Crystal & Symmetry & Functional & Remark & B/G ratio & Longitudinal sound velocity [km/s] & S-wave velocity V_S [km/s] & Average sound speed v_avg [km/s] & Debye temperature [K] & Theoretical minimum κ_L [W/m·K] \\
\hline
AgGaLa & P-6m2 & r2SCAN & metallic, and in good metals electrons carry most of the heat & 2.47 & 3.69 & 1.89 & 2.12 & 219 & 0.50 \\
AlAu4YZn2 & R-3m & r2SCAN & metallic, and in good metals electrons carry most of the heat & 3.39 & 3.57 & 1.64 & 1.85 & 210 & 0.55 \\
Ce2(C3H2O6)3·6H2O & R32 & r2SCAN+rVV10 & - & 2.79 & 4.98 & 2.45 & 2.75 & 372 & 1.1 \\
In3TiZr2 & Cmmm & r2SCAN & metallic, and in good metals electrons carry most of the heat & 1.72 & 4.79 & 2.74 & 3.05 & 328 & 0.75 \\
C9H12LiNO3 & P-1 & r2SCAN+rVV10 & - & 2.33 & 3.79 & 1.98 & 2.22 & 322 & 1.0 \\
BaGe2IrSn & I4mm & r2SCAN & metallic, and in good metals electrons carry most of the heat & 1.99 & 4.12 & 2.26 & 2.52 & 263 & 0.59 \\
CoPTi & Pnma & r2SCAN & metallic, and in good metals electrons carry most of the heat & 1.59 & 8.08 & 4.73 & 5.24 & 682 & 1.9 \\
Al7Y3Zn2 & R-3m & r2SCAN & metallic, and in good metals electrons carry most of the heat & 1.36 & 6.33 & 3.86 & 4.26 & 476 & 1.1 \\